clean monoclinic HfO2(-111) surface, band of the antisymmetric Si-Cl stretch of Cl bonded to Si (one mode per cell) at the reacting site after the step SiCl4 → SiCl3* + Cl*, 1.3 nm² per periodic cell
functional: rev-vdW-DF2
remark: the product may have lower forms
bond length averaged over the stretching bonds: 2.038 Å

OH-terminated amorphous InGaZnO4 (6.9 OH nm⁻²), band of the O-H stretch of weakly hydrogen-bonded OH bonded to Ga (one mode per cell) at the reacting site before the step O-H* + SiH3(NiPr2) → O-SiH3* + HNiPr2, 1.2 nm² per periodic cell
functional: PBEsol
remark: one small patch, and a learned potential made the glass
bond length averaged over the stretching bonds: 0.985 Å

OH-terminated amorphous SiO2 (4.1 OH nm⁻²), band of the Si-O stretch of O bonded to Hf and Si (mixed with the Si-O stretch of OH bonded to Si; antisymmetric Hf-O stretch of O bonded to Hf and Si; the lower in wavenumber of 2 such; one mode per cell) at the reacting site after the step O-H* + O-HfCl3* → (O)2HfCl2* + HCl (earlier: HfCl4 binds at O-H and loses Cl as HCl), 1.5 nm² per periodic cell
functional: PBEsol
remark: one small patch, and a learned potential made the glass; the product may have lower forms
bond length averaged over the stretching bonds: 1.625 Å

(0001)-oriented β-Si3N4 with 6.0 NH2 and 6.0 NH surface species per nm², band of the Hf-N stretch of N bonded to two C and Hf (mixed with the rock of CH3 bonded to N; one mode per cell) at the reacting site after the step N-H* + Hf(NMe2)4 → N-Hf(NMe2)3* + HNMe2, 1.5 nm² per periodic cell
functional: r²SCAN+rVV10
remark: the product may have lower forms
bond length averaged over the stretching bonds: 2.058 Å
interatomic force constant along the bond axis, from the Cartesian Hessian: 15.4 eV/Å²

OH/H-terminated Si(100)-(2×1) (one of each per dimer, all OH on the same side of the dimer row), band of the Si-O stretch of OH bonded to Hf and Si (one mode per cell) at the reacting site before the step O-H* + O-HfCl3* → (O)2HfCl2* + HCl (earlier: HfCl4 binds at O-H and loses Cl as HCl), 1.2 nm² per periodic cell
functional: PBEsol
bond length averaged over the stretching bonds: 1.731 Å